Ru(cyclo[C(CH2CH3)CCHCHCH])(dmpd) adsorbed on Ru(10-15) (dmpd: 2,4-dimethylpentadienyl) was studied in rev-vdW-DF2, where its shortest bond from adsorbate Ru to surface Ru equals 2.57 Å, its shortest bond from adsorbate C to surface Ru equals 2.14 Å, its shortest bond from adsorbate H to surface Ru equals 2.00 Å, its longest C-C bond length within the adsorbate equals 1.53 Å, its longest Ru-C bond length within the adsorbate equals 2.24 Å and its C-H bond length within the adsorbate equals 1.14 Å.